Computed values

hybrid DFT (HSE06) run on ordered In₀.₂₅Al₀.₇₅As (space group P4̄3m), C atom occupying an As lattice site, alloy with ordered site occupancies finished: nearest-neighbour distance dNN of C (neighbour: Al), charge -1 = 2.01 Å, off-center displacement of C (charge state -1) = 0.03 Å